* HfO2 [Pca21], Sr on Hf's site next to Y on Hf's site, charge 0, spin 1/2, about C1 symmetry, nucleus: O with 2 Hf at 2.06 Å, 1 Y at 2.25 Å and 1 Sr at 2.86 Å, 2.61 Å from the atom with the most spin: DFT-HSE06 (remark: a lower, rearranged state exists; the electron may be partly the host's own) isotropic ¹⁷O HFCC -12.1 MHz, A_dip(¹⁷O) (A∥ = A_iso + 2A_dip) -9.89 MHz, quadrupolar coupling constant χ of oxygen-17 0.96 MHz, η_EFG 0.73, Voronoi spin population of the atom 0.056 electrons, integrated s spin density inside the atomic PAW sphere 0.002 electrons
* HfZrO4 [Pc], F on O's site next to Sc on Hf's site, polar orthorhombic phase, Hf and Zr in alternate (001) planes, charge +1, spin 1/2, on the O site with 2 Hf and 1 Zr at a mean 2.11 Å, about C1 symmetry, nucleus: O with 1 Hf at 2.02 Å, 1 Zr at 2.13 Å and 1 Sc at 2.14 Å, 2.78 Å from the atom with the most spin: DD-PBE0 on HSE06 geometries (remark: a lower, rearranged state exists) isotropic ¹⁷O HFCC -4.10 MHz, A_dip(¹⁷O) (A∥ = A_iso + 2A_dip) -4.28 MHz, quadrupolar coupling constant χ of oxygen-17 1.73 MHz, Voronoi spin population of the atom 0.023 electrons
* θ-Al2O3, Si incorporated on the Al sublattice complexed with Mg incorporated on the Al sublattice (SiAl–MgAl), charge -1, spin 1/2, on the Al site with 4 O at a mean 1.77 Å and the Al site with 6 O at a mean 1.93 Å, about C1 symmetry, nucleus: O with 1 Si at 1.71 Å and 2 Al at 1.87 to 1.90 Å, 1.71 Å from the atom with the most spin: DFT-HSE06 (remark: this charge is never the stable one) isotropic ¹⁷O HFCC -119 MHz, A_dip(¹⁷O) (A∥ = A_iso + 2A_dip) -9.66 MHz, quadrupolar coupling constant χ of oxygen-17 3.65 MHz, η_EFG 0.86, Voronoi spin population of the atom 0.077 electrons, integrated s spin density inside the atomic PAW sphere 0.013 electrons
* rock salt MgO, B incorporated on the Mg sublattice complexed with B incorporated on the Mg sublattice (BMg–BMg), charge +1, spin 1/2, about C2 symmetry, nucleus: O with 6 Mg at 2.01 to 2.15 Å, 4.04 Å from the atom with the most spin, mean of 2 alike: DFT-HSE06 (remark: this charge is never the stable one) isotropic ¹⁷O HFCC -1.30 MHz, A_dip(¹⁷O) (A∥ = A_iso + 2A_dip) -0.37 MHz, quadrupolar coupling constant χ of oxygen-17 -0.33 MHz, η_EFG 0.37, Voronoi spin population of the atom 0.002 electrons, local p-channel spin population (PAW-sphere projection) 0.001 electrons